{"formula": "nitrogen-doped 4H-SiC (P6_3mc) with [N_Si] = 3.8×10²⁰ cm⁻³ (0.781% of that sublattice)", "case": "ordered neutral k-site dopants, 4 C neighbors, undoped-host lattice (r2SCAN), site sym. m, w/o SOC", "xc": "TASK on r2SCAN geometries", "remark": "not checked against measurements; another form is close in energy, and other methods may prefer it", "dopant-induced energy shift of the lowest level arising from conduction-band-edge splitting in the majority-spin channel [eV]": -0.068, "fraction of the majority-spin conduction-band-edge spectral weight in the lowest of its split levels [%]": 26, "majority-spin energy shift due to doping of the second-lowest-lying level of the split conduction band bottom [eV]": 0.020, "spectral weight of the second-lowest component of the split conduction band edge, spin majority [%]": 65}
{"formula": "bare Ru(0001)", "case": "band of the Si-C stretch of CH3 bonded to Si (one mode per cell) at the reacting site before the step Cl* + SiMe3* → SiMe3Cl (earlier: SiMe3Cl dissociates at its bond to Cl), 1.0 nm² cell", "xc": "PBEsol", "remark": "such values missed their lab check in r2SCAN+rVV10", "harmonic frequency [1/cm]": 656}
{"formula": "non-crystalline In–Ga–Zn oxide with [In]:[Ga]:[Zn] = 2:1:3", "case": "O atom (bonded to 1 In, 1 Ga and 2 Zn; 2.86 Å from the defect) at an O vacancy holding one H (charge -1; as H on metal; the missing O was bonded to 2 In, 1 Ga and 1 Zn; nearest metals In at 2.0 Å, In at 2.2 Å, Zn at 2.5 Å, Ga at 3.0 Å and Zn at 3.1 Å)", "xc": "HSE06 on r2SCAN geometries", "remark": "such values missed their lab check; a learned potential made the glass; metals trap two of the electrons, and in HSE06 such forms are almost never as stable as charge +1", "oxygen-17 quadrupolar coupling C_Q [MHz]": 3.52}
{"formula": "Hf1 O4 Zr1", "sg": "Pc, no. 7", "case": "substitutional Co impurity at the Hf site, polar orthorhombic phase, Hf and Zr in alternate (001) planes, charge 0, spin 5/2, about C1 symmetry, nucleus: O with 1 Co at 2.05 Å, 2 Zr at 2.13 to 2.25 Å and 1 Hf at 2.26 Å, 2.05 Å from the atom with the most spin", "xc": "PBEsol on HSE06 geometries", "remark": "a lower, rearranged state exists", "isotropic hyperfine parameter a for ¹⁷O [MHz]": -10.2, "¹⁷O dipolar hyperfine coupling T (A∥ = a_iso + 2T) [MHz]": -4.55, "quadrupolar coupling constant χ of oxygen-17 [MHz]": -2.18, "Voronoi spin population of the atom [electrons]": 0.195}
{"formula": "wurtzite GaN", "case": "substitutional As impurity at the N site neighboring a substitutional F impurity at the N site, total magnetization (μB): 0 for q = +2, 1 for q = +1, metastable minimum for q = +2", "xc": "HISS", "remark": "one charge is never the lowest (negative U); one vibration describes it poorly; such values missed their lab check", "Huang-Rhys parameter for charge state +2, from the relaxed geometry of charge state +1": 58, "1D effective phonon energy ħΩ, charge +2, +2/+1 CCD [meV]": 25, "1D effective phonon energy ħΩ, charge +1, +2/+1 CCD [meV]": 29, "emission linewidth at 0 K for hole capture by the +1 charge state [eV]": 0.48}
{"formula": "SiC(CH3)(CHC(CH3)(O))(O) on Rh(100)", "xc": "rev-vdW-DF2", "length of the C–H bond in the adsorbed state [Å]": 1.16, "length of the C–Si bond in the adsorbed state [Å]": 2.16}
{"formula": "h-BN", "case": "substitutional Mg impurity at the B site, net magnetization 1 μB (q = 0), 0 μB (q = -1)", "xc": "DD-r2SCAN", "remark": "it has rearranged away from the named sites; such values missed their lab check", "vertical luminescence energy for conduction-band electron capture, initial defect charge 0 [eV]": 3.49, "vertical electron photoionization energy of the defect in charge state -1 [eV]": 4.99, "Eem^vert (h⁺ capture, initial q = -1) [eV]": 1.74, "Franck-Condon photoionization energy for hole release from charge 0 [eV]": 3.25}
{"formula": "the transition state of the gas-phase abstraction Si(CH3)3(N(CH3)2) + O → Si(CH2)(CH3)2(N(CH3)2) + OH", "case": "triplet path", "xc": "ωB97X-D3(BJ)", "C-H distance (breaking bond) [Å]": 1.28, "bond order (Mayer) of the C–H bond undergoing cleavage": 0.57, "forming O–H bond length [Å]": 1.25, "MBO(O···H) for the bond being formed": 0.47}
{"formula": "gas-phase reaction MoCl5 + SiH3OH → Mo(OSiH3)Cl4 + HCl", "case": "second reactant: a molecular model of a lone silanol, in its smallest model; surface modeled: silica", "xc": "r2SCAN-D4//ωB97X-D3(BJ)", "remark": "not checked against measurements", "ΔH‡ (298 K, doublet path, vs. separated reactants) [kJ/mol]": -3.7}
{"formula": "wurtzite AlN", "sg": "P6_3mc, no. 186", "case": "substitutional C impurity at the N site neighboring a substitutional Zr impurity at the Al site, ground-state structure at each charge state q", "xc": "HSE06", "remark": "not checked against measurements", "change in charged-state formation energy at EF = VBM, q = +1, hydrostatic ΔV/V = -1.5% [meV]": 226, "change in charged-state formation energy at EF = VBM, q = +1, hydrostatic ΔV/V = +1.5% [meV]": -219, "E_form(ε_biax = -2%) − E_form(ε_biax = 0), (001) plane, q = +1, EF = EV [meV]": 511, "E_form(ε_biax = +2%) − E_form(ε_biax = 0), (001) plane, q = +1, EF = EV [meV]": -508, "strain-induced shift in formation energy for the lowest-energy defect orientation, uniaxial stress along [100], -1% strain, q = +1, EF = E_VBM [meV]": 85, "strain-induced shift in formation energy for the lowest-energy defect orientation, uniaxial stress along [100], +1% strain, q = +1, EF = E_VBM [meV]": -90}
{"formula": "bare silicon (001) wafer surface, 2×1 reconstructed", "case": "reaction H2S(g) → SH* + H* (dissociative adsorption) at facing atoms of two dimer rows (bare Si and bare Si), 2.36 nm² slab cell", "xc": "transition-state theory on r2SCAN+rVV10", "remark": "this method missed its lab check on barriers; a state with two lone dangling bonds may have a lower, spin-polarized form", "log₁₀ of the first-order rate constant for reaction from the adsorbed state, in s⁻¹, at 400 °C": 11.5, "log₁₀ of the first-order rate constant for reaction from the adsorbed state, in s⁻¹, at 600 °C": 11.8, "log₁₀ of the first-order rate constant for reaction from the adsorbed state, in s⁻¹, at 800 °C": 11.9, "log₁₀ of the first-order rate constant for reaction from the adsorbed state, in s⁻¹, at 1000 °C": 12.1}
{"formula": "hydroxylated m-ZrO2(001) (7.5 bridging OH/nm²) after adsorption of 5.6 HF/nm²", "case": "lateral cell area of 1.07 nm²", "xc": "RPBE//r2SCAN+rVV10", "remark": "a lower structure may exist; a rebuilt layer, which a real surface needn't reach", "vacuum level shift relative to the unmodified surface, referenced to the electrostatic potential deep in the slab [eV]": -0.12}
{"formula": "amorphous In-Ga-Zn oxide (In:Ga:Zn = 4:1:1)", "case": "metal atom (of those within 4 Å) whose 1s level changes most at interstitial H (charge +1)", "xc": "r2SCAN ΔSCF", "remark": "not checked against measurements; a learned potential made the glass; without the cell's charged background, about 0.2 eV higher per unit of positive charge; some sites aren't minima in HSE06; some sites include a lasting rearrangement of the glass", "In 3d BE shift vs. the defect-free film's In mean (average of the 10 sites with 5 O as bonded neighbors) [eV]": 0.28, "In 3d BE shift vs. the defect-free film's In mean (average of the 12 sites with 6 O as bonded neighbors) [eV]": 0.17}
{"formula": "Mg1 Se4 Zn3", "sg": "P-43m, no. 215", "case": "substitutional Sb impurity at the Se site, ordered alloy", "xc": "r2SCAN with HSE06 band edges", "remark": "a further charge may be stable; this method missed its lab check", "lowest stable net charge [e]": -1}
{"formula": "baddeleyite-type HfO2", "case": "substitutional C impurity at the O site neighboring a substitutional W impurity at the Hf site, charge -1, spin 1/2, on the O site with 4 Hf at a mean 2.20 Å, about C1 symmetry, nucleus: Hf with 6 O at 2.04 to 2.27 Å and 1 C at 2.26 Å, 3.24 Å from the atom with the most spin", "xc": "PBEsol on HSE06 geometries", "remark": "hardly checked against measurements for such a metal; the isotropic part lacks core polarization", "¹⁷⁷Hf isotropic hyperfine parameter a_iso [MHz]": -8.51, "axial part (A∥ − A_iso)/2 of the ¹⁷⁷Hf hyperfine tensor [MHz]": -0.76}
{"formula": "non-crystalline In-Ga oxide of metal composition In:Ga = 3:1", "case": "O atom (neighbours In at 2.14 Å (which has 4 O), In at 2.21 Å (6 O), In at 2.27 Å (5 O), In at 2.27 Å (6 O); 2.16 Å from the defect) at an O vacancy (charge +2; the missing O was bonded to 3 In and 1 Ga; nearest metals In at 2.1 Å, In at 2.2 Å, In at 2.6 Å, Ga at 2.6 Å and In at 3.6 Å)", "xc": "LAK ΔSCF on r2SCAN geometries", "remark": "not checked against measurements; a learned potential made the glass; without the cell's charged background, about 0.2 eV higher per unit of positive charge", "O 1s core-level binding energy shift relative to the O average in the defect-free film [eV]": 0.60}